Task: estimate the r2SCAN result for the intrinsic stacking fault on (111) in AlSb in F-43m (with 10×10²⁰ free electrons per cm³).
Answer: expansion normal to the fault 0.009 Å